Computed values

With PBEsol, we obtain for MgLuAu2Zn2 [P-3m1] (on the lattice of MgLaAu2Zn2) a c-axis resistivity scaling figure of merit (ρ<sub>0λ</sub>) of 14.01 10⁻¹⁶ Ω m².
Calculations on intermetallic SrAu<sub>3</sub>Ga<sub>2</sub> [P6/mmm] with r2SCAN yield a c-axis resistivity scaling figure of merit (ρ<sub>0λ</sub>) of 9.437 10⁻¹⁶ Ω m².
Calculations on intermetallic ZrAgZn [P-6m2] with r2SCAN yield a c-axis resistivity scaling figure of merit (ρ<sub>0λ</sub>) of 6.061 10⁻¹⁶ Ω m².
With r2SCAN, we obtain for intermetallic VAgGa<sub>2</sub> [P4/mmm] a c-axis resistivity scaling figure of merit (ρ<sub>0λ</sub>) of 17.50 10⁻¹⁶ Ω m².
Calculations on the calcium yttrium tin oxide CaY<sub>2</sub>SnO [P4/mmm] with r2SCAN yield a c-axis resistivity scaling figure of merit (ρ<sub>0λ</sub>) of 13.61 10⁻¹⁶ Ω m².
With PBEsol, we obtain for intermetallic TaSn<sub>2</sub> [I4/mcm] a c-axis resistivity scaling figure of merit (ρ<sub>0λ</sub>) of 9.378 10⁻¹⁶ Ω m².
Calculations on intermetallic Pd<sub>5</sub>In [P4/mmm] (with the lattice vectors of Au<sub>5</sub>In) with PBEsol yield a c-axis resistivity scaling figure of merit (ρ<sub>0λ</sub>) of 12.06 10⁻¹⁶ Ω m².
With PBEsol, we obtain for HfTaB4 [P6/mmm] a c-axis resistivity scaling figure of merit (ρ<sub>0λ</sub>) of 9.731 10⁻¹⁶ Ω m².
Calculations on Y2HfAs3 [P-3m1] (on the lattice of Y2HfP3) with PBEsol yield a c-axis resistivity scaling figure of merit (ρ<sub>0λ</sub>) of 32.91 10⁻¹⁶ Ω m².
Calculations on intermetallic RuIrNiAl<sub>3</sub> [P3m1] (with the lattice vectors of RuCoNiAl<sub>3</sub>) with PBEsol yield a c-axis resistivity scaling figure of merit (ρ<sub>0λ</sub>) of 14.41 10⁻¹⁶ Ω m².
With r2SCAN, we obtain for Nb<sub>3</sub>AsP<sub>2</sub> [P-6m2] a c-axis resistivity scaling figure of merit (ρ<sub>0λ</sub>) of 34.17 10⁻¹⁶ Ω m².
Calculations on Sc3Pd2Mg [P4/mmm] with r2SCAN yield a c-axis resistivity scaling figure of merit (ρ<sub>0λ</sub>) of 19.15 10⁻¹⁶ Ω m².
With r2SCAN, we obtain for intermetallic Ni<sub>2</sub>PdZn<sub>3</sub> [P4/mmm] (with the lattice vectors of Rh<sub>2</sub>PdZn<sub>3</sub>) a c-axis resistivity scaling figure of merit (ρ<sub>0λ</sub>) of 10.10 10⁻¹⁶ Ω m².
Calculations on Ba<sub>2</sub>N (dibarium nitride) [P4/nmm] (with the lattice vectors of Ba<sub>2</sub>O) with PBEsol yield a c-axis resistivity scaling figure of merit (ρ<sub>0λ</sub>) of 189.7 10⁻¹⁶ Ω m².
With r2SCAN, we obtain for intermetallic Nb<sub>2</sub>TiMo<sub>2</sub> [I4/mmm] a c-axis resistivity scaling figure of merit (ρ<sub>0λ</sub>) of 9.894 10⁻¹⁶ Ω m².
With PBEsol, we obtain for cubic titanium monocarbide (-0.75% axial strain in the [001] direction) a c-axis resistivity scaling figure of merit (ρ<sub>0λ</sub>) of 24.52 10⁻¹⁶ Ω m², an E(ε) − E(0) of 0.870 meV per atom, an axial stress under uniaxial loading (tensile positive) of -3.897 GPa and an average electron speed at the Fermi level of 5.613 10⁵ m/s.
Calculations on HfTa2CN2 [I4mm] with r2SCAN yield a c-axis resistivity scaling figure of merit (ρ<sub>0λ</sub>) of 96.04 10⁻¹⁶ Ω m².
Calculations on intermetallic Nb<sub>2</sub>Ru<sub>3</sub>In [P4/mmm] with r2SCAN yield a c-axis resistivity scaling figure of merit (ρ<sub>0λ</sub>) of 98.32 10⁻¹⁶ Ω m².
With r2SCAN, we obtain for intermetallic RuCu [P4mm] a c-axis resistivity scaling figure of merit (ρ<sub>0λ</sub>) of 19.90 10⁻¹⁶ Ω m².
With PBEsol, we obtain for CaIn3Zn [I4mm] a c-axis resistivity scaling figure of merit (ρ<sub>0λ</sub>) of 54.42 10⁻¹⁶ Ω m².
Calculations on the lanthanum indium aluminum germanide LaInAlGe<sub>2</sub> [P3m1] with r2SCAN yield a c-axis resistivity scaling figure of merit (ρ<sub>0λ</sub>) of 117.8 10⁻¹⁶ Ω m².
With r2SCAN, we obtain for the barium ruthenium cobalt arsenide BaRuCoAs<sub>2</sub> [I-4m2] a c-axis resistivity scaling figure of merit (ρ<sub>0λ</sub>) of 41.33 10⁻¹⁶ Ω m².
With PBEsol, we obtain for intermetallic W<sub>2</sub>Ru [P4/mmm] a c-axis resistivity scaling figure of merit (ρ<sub>0λ</sub>) of 8.302 10⁻¹⁶ Ω m².
Calculations on intermetallic Ti<sub>3</sub>WIr<sub>2</sub> [P4/mmm] with r2SCAN yield a c-axis resistivity scaling figure of merit (ρ<sub>0λ</sub>) of 28.44 10⁻¹⁶ Ω m².
Calculations on intermetallic Ta<sub>3</sub>Pd<sub>2</sub>Zn [P4mm] (with the lattice vectors of Zr<sub>3</sub>Pd<sub>2</sub>Zn) with r2SCAN yield a c-axis resistivity scaling figure of merit (ρ<sub>0λ</sub>) of 55.51 10⁻¹⁶ Ω m².
With r2SCAN, we obtain for intermetallic La<sub>2</sub>Rh<sub>3</sub>Ni [R-3m] a c-axis resistivity scaling figure of merit (ρ<sub>0λ</sub>) of 19.00 10⁻¹⁶ Ω m².
Calculations on intermetallic AgZnGaAl<sub>2</sub> [I4mm] with PBEsol yield a c-axis resistivity scaling figure of merit (ρ<sub>0λ</sub>) of 33.13 10⁻¹⁶ Ω m².
With r2SCAN, we obtain for BaCuGaGe2 [I-4m2] a c-axis resistivity scaling figure of merit (ρ<sub>0λ</sub>) of 44.70 10⁻¹⁶ Ω m².
Calculations on the calcium rhodium antimonide Ca<sub>2</sub>Rh<sub>3</sub>Sb [R-3m] (with the lattice vectors of Ca<sub>2</sub>Rh<sub>3</sub>As) with r2SCAN yield a c-axis resistivity scaling figure of merit (ρ<sub>0λ</sub>) of 14.18 10⁻¹⁶ Ω m².
With PBEsol, we obtain for intermetallic Mo<sub>2</sub>Ru [P4/mmm] a c-axis resistivity scaling figure of merit (ρ<sub>0λ</sub>) of 6.485 10⁻¹⁶ Ω m².
Calculations on intermetallic Hf<sub>4</sub>RhAu [P4/mmm] with r2SCAN yield a c-axis resistivity scaling figure of merit (ρ<sub>0λ</sub>) of 37.05 10⁻¹⁶ Ω m².
With PBEsol, we obtain for LuPtGe3 [I4mm] a c-axis resistivity scaling figure of merit (ρ<sub>0λ</sub>) of 30.19 10⁻¹⁶ Ω m².